Calculated properties

orthorhombic GaHfNi₄ in Cmmm by r2SCAN+SOC → atomic volume 12.8 Å³/atom
tetragonal As₃Cs₂K₂Mg₄Sb in I4mm, under biaxial strain of +0.75% in the (001) plane by mBEEF → atomic volume 31.4 Å³/atom
hexagonal AlNNb₂ in P6₃/mmc by LDA → atomic volume 13.7 Å³/atom
tetragonal GaMgPd₂ in P4/mmm by LDA → atomic volume 14.3 Å³/atom
tetragonal Ag₂BrCl₃Na₂ in P4/mmm by r2SCAN-L → atomic volume 22.3 Å³/atom
tetragonal NbPd in P4/mmm by SG4 → atomic volume 15.7 Å³/atom
tetragonal Ag₂SiTe₄Zn in I4̄2m by r2SCAN → atomic volume 30.0 Å³/atom
monoclinic Hg₄PbS₃Se₂ in C2/m by PET-OMat-S (machine-learned potential) → atomic volume 23.9 Å³/atom
La2Rh4NiPdB2 in I4/mmm, +3% uniaxial strain along [001] by r2SCAN+rVV10+SOC → atomic volume 15.4 Å³/atom
monoclinic OSSb₂Te in C2/m by BEEF-vdW → atomic volume 27.3 Å³/atom
Er2SbSe in R-3m by HSE06 → atomic volume 26.0 Å³/atom
orthorhombic MnO₆Pt₃ in Cmmm by MACE-MPA-0 (machine-learned potential) (remark: not the ground state) → atomic volume 11.8 Å³/atom
monoclinic CHgNP in P2₁/m by r2SCAN+rVV10 → atomic volume 20.0 Å³/atom
orthorhombic AgCl₃Li₂ in Immm by r2SCAN → atomic volume 19.1 Å³/atom
tetragonal Bi₂Ca₄O in I4/mmm by LDA → atomic volume 24.7 Å³/atom
hexagonal As₂LuTa in P6₃/mmc by PBEsol → atomic volume 19.3 Å³/atom
rhombohedral Ag₂Cl₆NaSc in R3̄, uniaxially strained by +1% along [11̄00] by PBEsol → atomic volume 23.3 Å³/atom
rhombohedral In₃O₈ScZn₂ in R3̄m by r2SCAN → atomic volume 12.5 Å³/atom
BaSrMg2 in P4/mmm by AM05 → atomic volume 37.6 Å³/atom
orthorhombic Ba₂In₃Si in Amm2 by PBEsol → atomic volume 32.1 Å³/atom
hexagonal CuIn₂IrMg₄ in P6̄m2 by SG4 → atomic volume 19.1 Å³/atom
orthorhombic Nb₂Pd in Fmmm, under biaxial strain of -0.5% in the (100) plane by rev-vdW-DF2 → atomic volume 16.7 Å³/atom
monoclinic GePbS₆Se₂Zr₂ in Cm, under biaxial strain of +0.5% in the (100) plane by r2SCAN+D3(BJ) → atomic volume 23.8 Å³/atom
orthorhombic Si₈TaTi₃ in C222 by r2SCAN → atomic volume 14.1 Å³/atom
trigonal CdMg₂O₃ in P3̄m1, at 2 gigapascals by PET-OMat-S (machine-learned potential) → atomic volume 10.8 Å³/atom
orthorhombic AlAs₂In₃P₂ in Pmm2 by r2SCAN → atomic volume 25.6 Å³/atom
monoclinic Pt₂S₂Se₄Sn in C2/m by r2SCAN+D3(BJ) → atomic volume 22.1 Å³/atom
orthorhombic Al₄NiTi in Amm2 by SevenNet-l3i5 (machine-learned potential) → atomic volume 14.8 Å³/atom
La2TaNbSe8 in C2 by rev-vdW-DF2 → atomic volume 26.8 Å³/atom
rhombohedral Sn₃Te₄ in R3̄m by r2SCAN+rVV10 → atomic volume 31.9 Å³/atom
tetragonal RhRuSi₂Sr in I4̄m2 by AM05 → atomic volume 17.6 Å³/atom
orthorhombic AgBaLaS₂Se in Cmcm by r2SCAN → atomic volume 27.9 Å³/atom